CsMnVF$_6$ [Imma] was studied in r2SCAN+U, where its theoretical E$_g$^dir equals 1.79 eV.
Bi$_2$MnFeO$_6$ [Pc] was studied in r2SCAN+U+rVV10, where its theoretical E$_g$^dir equals 1.00 eV.
BaCaSc$_2$O$_5$ [P4/mmm] was studied in PBE, where its theoretical E$_g$^dir equals 2.37 eV.
Within HSE06, Tl$_3$AgSe$_2$ [P2$_1$/m] is found to have a theoretical E$_g$^dir of 0.74 eV.
Bi$_3$O$_3$(OH)S [Cmc2$_1$] was studied in HSE06, where its theoretical E$_g$^dir equals 2.37 eV.
manganese(II) oxide (MnO) [C2/m] was studied in r2SCAN, where its theoretical E$_g$^dir equals 1.04 eV.
ZnBe3Se4 [I-42m] was studied in r2SCANh, where its theoretical E$_g$^dir equals 3.67 eV, its density ρ equals 4.60 g/cm^3 and its energy relative to competing phases equals 16 meV per atom.
PbYbF4 [I41/amd] was studied in HSE06, where its theoretical E$_g$^dir equals 1.68 eV, its density ρ equals 7.82 g/cm^3 and its energy relative to competing phases equals 154 meV per atom.